DD-r²SCANH run on SrHOBr (P63mc) finished: computed band gap = 7.51 eV